Computed values

gaseous ZnCl(O2CH)⁻, doublet, anion of: chloro(formato)zinc by ωB97X-D3(BJ) → Zn–Cl distance 2.279 angstrom, distance from central Zn to ligand O 2.229 angstrom, Cl–Zn–O angle 108 degrees, θ(O–Zn–O) 60 degrees